Computed values

SnZn₄Au₃Sr₂ in P-4m2, Va_Zn⁰ (site 2 of 3), 30-atom supercell, referenced to the pure elements | DFT-PBEsol | energy of formation: 0.92 eV
Al₆IrCuCo₆Ag₂ in I4mm | DFT-PBEsol | density of states within about 0.4 eV of the Fermi energy: 0.775 states/eV per atom | spin polarization near EF: -41.51 % | max. atomic spin moment ms: 1.614 μB